DFT results

## monoclinic HfO₂(001) fluorinated with 7.6 bridging F/nm², recoil ejection of O from the surface, θ = 50° from the outward normal, φ random over open azimuths, O with 2 O-Hf surface bonds sitting 0.21 Å beneath the highest atom, 1.06 nm² cell, T = 0 K
r2SCAN molecular dynamics results
remark: not checked against measurements
outward E_kin of O after escape (estimate for 16.74 eV recoil): 0.23 eV
outward E_kin of O after escape (estimate for 18.97 eV recoil): 1.04 eV
outward E_kin of O after escape (estimate for 21.79 eV recoil): 2.15 eV